According to r2SCAN, Si migration by the vacancy mechanism in WC (P-6m2) (on C's site, paired with a vacancy of C) (remark: this method missed its lab check) has an activation energy of diffusion at a fixed vacancy concentration of 3.47 eV. At the PBEsol on r2SCAN geometries level, ruthenium diffusing by the vacancy mechanism in TiTaN2 (titanium tantalum nitride) (I41/amd, tetragonal) (atomically ordered alloy, impurity substituting for nitrogen and paired with a vacant nitrogen site) (remark: the same calculation in r2SCAN missed its lab check) shows an activation energy of diffusion at a fixed vacancy concentration of 1.52 eV. According to r2SCAN, Mn migration by the vacancy mechanism in RuAl (Pm-3m) (on Al's site, paired with a vacancy of Al) (remark: this method missed its lab check; the vacancy wasn't relaxed in its final electronic state) has an activation energy of diffusion at a fixed vacancy concentration of 4.16 eV. At the r2SCAN level, indium diffusing by the vacancy mechanism in WSi2 (tungsten disilicide) (I4/mmm, tetragonal) (substituting for Si, as a complex with a vacant Si site) (remark: this method missed its lab check; may not be converged with the cell's size) shows an activation energy of diffusion at a fixed vacancy concentration of 0.71 eV. At the r2SCAN level, zinc diffusing by the vacancy mechanism in TaSi2 (tantalum disilicide) (P6222, hexagonal) (substituting for Si, as a complex with a vacant Si site) (remark: this method missed its lab check) shows an activation energy of diffusion at a fixed vacancy concentration of 0.88 eV. According to PBEsol on r2SCAN geometries, indium diffusing by the vacancy mechanism in NiSi (nickel monosilicide) (Pnma, orthorhombic) (Si-substitutional, in a pair with V_Si, axes chosen so that c > a > b) (remark: the same calculation in r2SCAN missed its lab check; an upper bound) has an activation energy of diffusion at a fixed vacancy concentration of 1.40 eV. According to optB86b-vdW on r2SCAN geometries, Si migration by the vacancy mechanism in TiN (Fm-3m) (on Ti's site, paired with a vacancy of Ti) (remark: the same calculation in r2SCAN missed its lab check) has an activation energy of diffusion at a fixed vacancy concentration of 3.38 eV. At the r2SCAN level, magnesium diffusing by the vacancy mechanism in NiAl (nickel monoaluminide) (Pm-3m, cubic) (substituting for Al, as a complex with a vacant Al site) (remark: this method missed its lab check; an upper bound) shows an activation energy of diffusion at a fixed vacancy concentration of 2.04 eV.